Calculated properties

Compound, Symmetry, Case, Theory, Remark, Result
ZnO (P63mc) with Y on 1.39% of the Zn sites (5.9×10²⁰ cm⁻³), -, "periodic array of neutral dopants, at the undoped r2SCAN lattice, no spin-orbit coupling", DFT (r2SCAN), not checked against measurements, free-electron density normalized to the dopant density (n/N_dop) 1
wurtzite AlN, P63mc, "B on Al's site next to S on N's site, in its lowest form at each charge", hybrid DFT (HSE06), not checked against measurements, "ΔE_form at ε_vol = -1.5% (hydrostatic), q = -1, E_F at VBM 131 meV; ΔE_form at ε_vol = +1.5% (hydrostatic), q = -1, E_F at VBM -134 meV; E_form(ε_biax = -2%) − E_form(ε_biax = 0), (001) plane, q = -1, E_F = E_V 386 meV; E_form(ε_biax = +2%) − E_form(ε_biax = 0), (001) plane, q = -1, E_F = E_V -445 meV; change in defect formation energy at -1% strain under uniaxial stress along [100] for charge state -1, most favorable orientation, Fermi level at the VBM -7 meV; change in defect formation energy at +1% strain under uniaxial stress along [100] for charge state -1, most favorable orientation, Fermi level at the VBM -119 meV"
reaction Ni(CH2CHCH2)2* → Ni(CH2CHCH2)(CH2CCH2)* + H* on Si-terminated NiSi2(111) precovered with 5.2 CH2CHCH2 per nm², -, cell cross-section 1.15 nm^2, RPBE//rev-vdW-DF2, "the surface itself rearranges; it may split as it lands; the layer has a lower arrangement that the search missed; the search may have missed a lower arrangement of the layer; the reactant is unbound in this method, so this means little", forward activation barrier from the adsorbed reactant 3.76 eV
amorphous In-Ga-Zn oxide (In:Ga:Zn = 10:1:1), -, "In atom (bonded to 5 O; 3.65 Å from the defect) at an O vacancy holding one H (charge -1; as H on metal; the missing O was bonded to 3 In; nearest metals In at 1.8 Å, In at 2.2 Å, In at 2.2 Å, In at 2.9 Å and In at 3.6 Å)", HSE06 on r2SCAN geometries, "such values missed their lab check, which had only other elements; a learned potential made the glass; it may ionize in a larger cell; metals trap two of the electrons, and in HSE06 such forms are almost never as stable as charge +1", C_Q(¹¹⁵In) -236 MHz
cleavage of the Si–Si bond in the Si cluster model SiH2(SiH3)-SiH3 by aqueous F⁻, -, "associative attack at 1 molar etchant, with 6 more water molecules included explicitly", LC-ωPBE-D3(BJ)/SMD//B3LYP-D4, this method missed its lab check, Gibbs energy ΔG of the post-reactive complex relative to the reactants at infinite separation (25 °C) -24.8 kJ/mol
reaction Hdmap* → dmap* + H* on Al/Cu-terminated η2-CuAl(001) (axes b < c < a), -, "Hdmap: 1-dimethylamino-2-propanol, dmap: 1-dimethylamino-2-propoxide", harmonic transition-state theory on r2SCAN+rVV10//rev-vdW-DF2, the same calculation in rev-vdW-DF2 missed its lab check on barriers, "lg(k_fwd/s⁻¹) at 200 °C 9.8; lg(k_fwd/s⁻¹) at 300 °C 10.3; lg(k_fwd/s⁻¹) at 400 °C 10.7; log10 of the reverse rate coefficient in s⁻¹ per surface site at 300 °C, for unit coverages of the reacting species 0.9; common logarithm of the reaction probability per molecule striking the surface from the gas at 300 °C 0.0"
CH3CHCH2N(CH3)CH3(ads) on the mixed Ni–Si termination of NiSi(010) (unit cell edges b < a < c), -, -, rev-vdW-DF2, -, shortest C–Si bond length between adsorbate and surface 1.94 Å; shortest N–Si bond length between adsorbate and surface 2.05 Å; maximum C-C bond length within the adsorbate 1.54 Å; longest carbon-nitrogen bond length in the adsorbate 1.50 Å
the aqueous cleavage of the Ge-Ge bond of Ge(OH)2F-GeH3 (a cluster model of germanium) by water, -, "3 further explicit waters, in pure water, associative path", ωB97M-V/C-PCM//B3LYP-D4, "this method missed its lab check; in ωB97M-V/SMD it lies below a neighboring minimum, so is no barrier from that side", "G(TS3, H transfer) − G(isolated reactants) at 25 °C 162.8 kJ/mol"
pre-reaction complex of the gas-phase ligand exchange InH2F + BH3 → InH3 + BH2F, -, singlet state, PBE0-D3(BJ)//ωB97X-D3(BJ), not checked against measurements, ΔH(298 K) relative to separated reactants -126.0 kJ/mol
Ru2Al3, I4/mmm, "Zn migration by the vacancy mechanism, on Al's site, paired with a vacancy of Al", PBEsol on r2SCAN geometries, not checked against measurements, "E_b(solute–vacancy), with E_b > 0 for attraction -0.02 eV"
AlIr, No. 221, "bound He–vacancy pair, with the vacancy on the Ir site,, helium with 8 Al and 6 Ir in its coordination shell", DFT (r2SCAN), "the real crystal is probably full of vacancies, unlike this ideal one", lowest of the three local vibrational mode energies of He (host atoms fixed) 67 meV; intermediate ħω of the three localized He modes in a rigid host lattice 67 meV; vibrational quantum hν of He in a rigid host (stiffest of three modes) 67 meV
"In-Ga-Zn oxide (amorphous, 5:1:3 metal atomic ratio)", -, "O atom (bonded to 2 In and 2 Zn; 2.79 Å from the defect) at an O vacancy holding one H (charge +1; as H on metal; the missing O was bonded to 2 In and 2 Zn; nearest metals Zn at 1.8 Å, In at 2.2 Å, In at 2.2 Å, Zn at 2.9 Å and Zn at 3.5 Å)", DFT (r2SCAN), such values missed their lab check; a learned potential made the glass, electric quadrupole coupling constant C_Q of the O-17 nucleus 4.02 MHz; asymmetry parameter η of the electric field gradient tensor 0.19
Al3Hf, I4/mmm, "free-standing 0.47 nm thick (112) film, D022 structure, 2 atomic layers, 300 K, current along [1-10]", RPBE on rescaled r2SCAN geometries, not checked against measurements, conductance per unit width in the ballistic limit 2.26 G₀/nm; area-normalized ballistic conductance 0.369 ×10¹⁵ S/m²; specific ballistic conductance (G/A) divided by its bulk value 0.811; conductivity relative to bulk at the same constant relaxation time 0.581
ligand redistribution ScBr3(g) + BCl3(g) → ScBr2Cl(g) + BBrCl2(g), -, -, ωB97X-D3(BJ), -, Sc-Cl bond length in the first product (bond formed by the reaction) 2.26 Å; Mayer bond order between the newly bonded Sc and Cl atoms in the first product 1.11; Hirshfeld partial charge on the Sc atom of the first product 0.63 e; new B–Br bond length in the second product 1.90 Å; B–Br Mayer bond order in the second product (new bond) 1.34; partial atomic charge of boron in the second product (Hirshfeld method) 0.14 e
the reaction Sc(Me-amd)Cp2(g) + Al(N(CH3)2)3(g) → ScAl(s) + 15/2 C2H2(g) + 5 HCN(g) + 17/2 H2(g), -, "Me-amd: N,N'-dimethylacetamidinate", optB88-vdW//rev-vdW-DF2, "this method missed its lab check, putting depositions too far uphill", reaction energy (electronic) 30.96 eV; Gibbs free energy change at 200 °C for gaseous reactants and products each at 1 bar 14.78 eV; Gibbs free energy change at 300 °C for gaseous reactants and products each at 1 bar 12.00 eV; Gibbs free energy change at 400 °C for gaseous reactants and products each at 1 bar 9.19 eV
amorphous SiO2 surface model (OH coverage = 4.1 nm⁻²), -, "band of the O-H stretch of hydrogen-bonded OH bonded to Si (the 2nd highest in wavenumber of 3 such; one mode per cell) at the reacting site after the step O-H* + SiMe3(OMe) → O-SiMe2(OMe)* + CH4, supercell cross-section 1.5 nm²", r2SCAN+rVV10, "not checked against measurements; one small patch, and a learned potential made the glass; the product may have lower forms", "infrared intensity I_⊥ (per cell, field perpendicular to the surface plane) 0.7 km/mol"
pristine (-111) facet of monoclinic-phase ZrO2, -, "ordered monolayer of the thiol C6HF5S (R-SH → RS* + H*, R = pentafluorophenyl, H* on a surface anion), packing density 3.38 molecules/nm², 3 per supercell", rev-vdW-DF2, this kind of calculation missed its lab check; such changes were mostly too negative, "work function change upon coating (vacuum level shift, no band bending) 0.93 eV"
polar o-HfO2 with 12.5% of the cations replaced by Ti, -, "(111) epitaxial film, biaxial strain of 0%, alloy modelled by one Hf28Ti4O64 SQS, spatially uniform switching by oxygen transit through the metal planes, via Pbcm", r2SCAN+rVV10, -, mean anion travel with respect to the cation sublattice 0.694 Å; path-averaged Z* per anion -2.04 e
monoclinic HfO2, -, "complex of a Sn dopant on a Hf site and a Sn dopant on a Hf site (Sn_Hf–Sn_Hf), charge +1, spin 1/2, about C1 symmetry, nucleus: O with 2 Sn at 2.05 to 2.10 Å and 1 Hf at 2.10 Å, 2.7 Å from the atom with the most spin", r2SCAN on HSE06 geometries, in a test radical the isotropic part was over 25% off the all-electron value, isotropic ¹⁷O HFCC -9.13 MHz; uniaxial hyperfine constant b of the oxygen-17 nucleus (A∥ = a + 2b) -12.3 MHz
RuCl4* + Al* → RuCl3* + AlCl* on Ru(0001) predosed to 13.8 Al per nm², -, cell cross-section 1.02 nm^2, rev-vdW-DF2, "this method missed its lab check on clean surfaces' barriers; the surface itself rearranges; the barrier may be too low, as DFT didn't follow the whole path", "activation energy relative to the separately adsorbed reactants 0.84 eV; transition-state destabilization relative to the clean surface, both energies referenced to the gas (positive = less stable) 1.31 eV"
the reaction CH3CH(CH3)OH* → CH3CH(CH2)OH* + H* on Mo(110) precovered with 10.7 CO per nm², -, 1.12 nm² cell, optB88-vdW//rev-vdW-DF2, the same calculation in rev-vdW-DF2 missed its lab check on clean surfaces' barriers; it binds differently on the clean surface, "transition-state destabilization relative to the clean surface, both energies referenced to the gas (positive = less stable) 1.16 eV"
beta-Ga2O3, No. 12, "complex of a Cl dopant on an O site and a Fe dopant on a Ga site (Cl_O–Fe_Ga), lowest-energy structure taken separately for each charge", hybrid DFT (HSE06), the supercell may bias an open shell's anisotropy; not checked against measurements, "change in formation energy per unit tensile biaxial strain in the (001) plane for charge state +1 with the Fermi level at the valence band maximum -130 meV/%; dE_f/dε (uniaxial stress ∥ [100], tensile ε > 0, q = +1, E_F = E_VBM) -16 meV/%"
"In-Ga-Zn oxide (amorphous, 5:1:6 metal atomic ratio)", -, "In atom (bonded to 6 O; 3.40 Å from the defect) at an O vacancy (charge +2; the missing O was bonded to 4 Zn; nearest metals Zn at 2.5 Å, Zn at 2.6 Å, Zn at 2.6 Å, Zn at 2.9 Å and Zn at 3.0 Å)", LAK on r2SCAN geometries, "such values missed their lab check, which had only other elements; a learned potential made the glass", C_Q(¹¹⁵In) -226 MHz
amorphous indium-zinc oxide (1:1 In:Zn), -, "O atom (bonded to 2 In and 2 Zn; 3.27 Å from the defect) (the lower in coupling of 2 such) at an O vacancy with one H 4.2 Å away (charge +1; as H on metal; the missing O was bonded to 3 In and 1 Zn; the metals nearest to the vacant site are In at 2.0 Å, In at 2.3 Å, In at 2.5 Å, Zn at 2.6 Å and Zn at 2.6 Å)", DFT (r2SCAN), "such values missed their lab check; a learned potential made the glass; the sign means little, as η is near 1", electric quadrupole coupling constant C_Q of the O-17 nucleus 1.77 MHz; asymmetry parameter η of the electric field gradient tensor 0.97